Calculated properties

ordered K0.5Na0.5I (R-3m, No. 166), biaxial ε∥ = +3%, (0001) plane by GGA-PBEsol → cell volume per atom 38.6 Å³/atom